First-principles data

At the MACE-MPA-0 (machine-learned potential) level, Al2N6NbW3 (R3) shows a formation enthalpy of -0.6 eV/atom.
At the r²SCAN+rVV10 level, Mn-site Tc in a sheet of CoMn2O6 (site fraction 1/8) shows a work function Φ of 7.7 eV.
According to HSE06, a PdRu4Si5(110) slab (P4/mmm) (8.2 Å thick) has a density of electronic states g(E) within roughly 0.2 eV on either side of the Fermi level of 0.304 states/eV per atom.
According to N12, a Co2Hf3Rh(110) slab (P4/mmm) (8.9 Å thick) (remark: doubtful: it includes the strain energy of another functional's geometry) has a specific surface energy of 1.8 J m-2.
At the LDA level, N-site P in LaN2V (P31) (site fraction 1/18) (remark: doubtful: it includes the strain energy of another functional's geometry) shows a substitution energy E_sub of 2.4 eV.
According to PBEsol, a BNi6Sn2(111) slab (Fm-3m) (4.3 Å thick) has a specific surface energy of 1.5 J m-2.
According to r2SCAN, Ag-site Cd in AgNO3 (R-3c) (site fraction 1/6) has a lattice parameter a of 5.034 angstrom, a c-axis length of 17.68 angstrom, a mean distance between the dopant and its 6 nearest neighbours of 2.316 angstrom and a relative change in volume per atom of -1.008 %.
At the r2SCAN level, a Ba3Ge2In2(100) slab (Immm) (6.7 Å thick) shows a work function Φ of 2.7 eV.
At the rVV10 level, the (001) surface of Sc4CSn2 (I4/mmm) (22.2 Å film) (remark: doubtful: it includes the strain energy of another functional's geometry) shows a specific surface energy of 0.8 J m-2.
At the r²SCAN+rVV10 level, CuGeMn2 (P4/mmm) shows a density of electronic states g(E) within roughly 0.4 eV on either side of the Fermi level of 0.618 states/eV per atom, a spin polarization P close to the Fermi level of -33.42 % and a largest single-site spin moment (m_max) of 3.225 Bohr magnetons.
At the PBEsol+SOC level, Ni-site Al (site 3 of 3) in Ba6Ni5O15 (R32) (site fraction 1/5) shows a net spin magnetic moment per cell of 2.996 Bohr magnetons, a largest single-site spin moment (m_max) of 1.704 Bohr magnetons and a maximum magnitude of the site-projected orbital moment of 0.791 Bohr magnetons.
At the r²SCAN+SOC level, Hf9Zr13Ta2N24 (P31m) (close pair) shows a density of electronic states g(E) within roughly 0.4 eV on either side of the Fermi level of 0.259 states/eV per atom.
At the HSE06 level, N6NbTi4Zr (P3m1) shows a density of electronic states g(E) within roughly 0.4 eV on either side of the Fermi level of 0.329 states/eV per atom.
At the r2SCAN level, O7Si2SnZn (C2/c) shows a calculated widest gap in the density of states around E_F of 3.622 eV and a calculated HOMO-LUMO gap of 3.622 eV.
At the MACE-MPA-0 (machine-learned potential) level, AgCuO2 (P21/c) shows a formation enthalpy of -0.5 eV/atom.
At the MACE-MPA-0 (machine-learned potential) level, InNbO4 (C2) shows a formation enthalpy of -2.3 eV/atom.